DFT results

| Compound | Symmetry | Functional | Remark | net spin moment [μB per atom] |
|---|---|---|---|---|
| V3Fe2O8 | Cm | r²SCAN+U | - | 0.00 |
| VMg2N3 | Cmc21 | r2SCAN meta-GGA | - | 0.00 |
| cesium hexafluoroosmate(IV) | P-3m1 | r²SCAN+rVV10 | the magnetic order is undecided | 0.00 |
| FeRbS2 | C2/c | r²SCAN+rVV10 | - | 0.00 |
| Tl3TcO5 | Pmma | r2SCAN meta-GGA | - | 0.00 |
| Lu4Mn | P-3m1 | r2SCAN meta-GGA | the magnetic order is undecided | 0.00 |
| Mn2Bi2Te5 | P-3m1 | r2SCAN meta-GGA | - | 0.00 |
| HfTlKO3 | P21/m | HSE06 hybrid DFT | - | 0.00 |
| RaLiF3 | P63/mmc | r²SCAN0 | - | 0.00 |
| Sn2Eu6NCl | Fm-3m | r2SCAN meta-GGA | - | 4.20 |
| Ti4Na3F18 | R-3 | r2SCAN meta-GGA | the magnetic order is undecided | 0.04 |
| Be2CaN2 | P-3m1 | HSE06 hybrid DFT | - | 0.00 |
| U3Cs2Ge2O13 | R-3m | r²SCAN+U | the magnetic order is undecided | 0.10 |
| V5O11 | C2 | r2SCAN meta-GGA | - | 0.06 |
| LiAlVO3 | C2 | r2SCAN meta-GGA | - | 0.00 |
| Zn2PtCo2 | I4/mmm | r2SCAN meta-GGA | - | 0.70 |